First-principles data

When the reaction MoO2Cl2 → MoO2Cl* + Cl* at a full inhibitor layer of benzenethiol (bound by PhSH → C6H5S* + ½ H2; 2.8 per nm²) on clean TiN (100) facet (1.78 nm² surface unit cell) is calculated with optB88-vdW//r²SCAN+rVV10 (remark: not checked against measurements; from a constrained structure, not a true saddle; the inhibitors move aside, over an unknown barrier), the transition-state energy (relative to the separated reactants) is -2.23 eV and the shift of the transition-state energy by the inhibitor (inhibited less uninhibited surface, each at its best site) is 1.25 eV. When the reaction O-H* + HfCp2Me2 → O-Hf(C5H5)2Me* + CH4 (HfCp2Me2 = bis(cyclopentadienyl)dimethylhafnium) at a full inhibitor layer of (dimethylamino)trimethylsilane (bound by SiMe3(NMe2) + H* → SiC3H9* + C2H7N; 2.8 per nm²), less one molecule per cell, on amorphous SiO2 with 4.1 OH per nm² (1.45 nm² cell) is calculated with rev-vdW-DF2//r²SCAN+rVV10 (remark: not checked against measurements; one patch of a glass that a learned potential made; the slab has a lower form), the transition-state energy (relative to the separated reactants) is 0.40 eV, the activation barrier (from the adsorbed state) is 1.10 eV, the shift of the transition-state energy by the inhibitor (inhibited less uninhibited surface, each at its best site) is 1.12 eV, the reaction energy (from the separated reactants to the adsorbed products) is -1.52 eV and the reaction energy (from the separated reactants to the separated products) is -1.47 eV.